Simulation summary

| Crystal | Case | Functional | Mean Li-F bond length [Å] | Mean Li-O bond length [Å] | Mean bridged Li-Li distance [Å] | Shortest F···F contact between neighboring molecules [Å] | min. intermol. F-C dist. [Å] | Shortest C···C contact between neighboring molecules [Å] |
|---|---|---|---|---|---|---|---|---|
| solid Li4(C4F9O)4 (C4F9O has SMILES [O-]C(C(F)(F)F)(C(F)(F)F)C(F)(F)F) | molecular solid, P21/c, 4 f.u. per primitive cell | rev-vdW-DF2 | 2.176 | 1.966 | 2.744 | 2.73 | 3.33 | 4.09 |